First-principles data

Crystal; Space group; Case; Method; Remark; Result
VW2; Fmmm; -; DFT (r2SCAN); -; "DOS near E_F (about ±0.2 eV) 0.537 states/eV per atom; mean magnitude of the group velocity on the Fermi surface 6.292 10⁵ m/s"
Al2Rh; P4/mmm; +6.75% [100]/[001] shear strain; DFT-PBE; -; "DOS near E_F (about ±0.2 eV) 0.418 states/eV per atom; mean magnitude of the group velocity on the Fermi surface 7.051 10⁵ m/s; strain energy 13.59 meV per atom; τ 3.863 GPa"
Ca2P; R-3m; under biaxial strain of -1.5% in the (0001) plane, other dimensions fixed; r2SCAN+D3(BJ); -; "DOS near E_F (about ±0.2 eV) 0.488 states/eV per atom; mean magnitude of the group velocity on the Fermi surface 3.605 10⁵ m/s; strain energy 4.225 meV per atom; average of the two in-plane principal stresses (tension taken as positive) -1.280 GPa"
A15 Ta3Au; Pm-3n; -; DFT-PBEsol; -; DOS near E_F (about ±0.2 eV) 1.458 states/eV per atom
WNbS2Te2; P-6m2; -; DFT-PBEsol; -; DOS near E_F (about ±0.2 eV) 0.655 states/eV per atom
rock-salt LaAs; Fm-3m; -; vdW-DF-cx; doubtful; DOS near E_F (about ±0.2 eV) 0.111 states/eV per atom
TiN; P63/mmc; uniaxially strained by -1% along [11-20]; DFT-PBEsol; -; "DOS near E_F (about ±0.2 eV) 0.573 states/eV per atom; strain energy 1.480 meV per atom; uniaxial stress (tension positive) -4.632 GPa"
CuIn2GeO6; P-6m2; -; AM05; doubtful; DOS near E_F (about ±0.2 eV) 0.505 states/eV per atom
BaAg2Ga; R-3m; -; DFT (r2SCAN); -; DOS near E_F (about ±0.2 eV) 0.507 states/eV per atom
AuPbO2; P63/mmc; -; DFT-PBE; -; DOS near E_F (about ±0.2 eV) 0.369 states/eV per atom
NbSnSSe3; -; atomically thin sheet, using the VSnSSe3 cell parameters; revPBE; -; DOS near E_F (about ±0.2 eV) 0.451 states/eV per atom
CoBC; P-6m2; under 6 GPa; SCAN; -; "DOS near E_F (about ±0.2 eV) 0.329 states/eV per atom; mean magnitude of the group velocity on the Fermi surface 3.516 10⁵ m/s; spin polarisation of the electronic states near the Fermi level -73.31 %; largest single-site spin moment (m_max) 1.741 μ_B"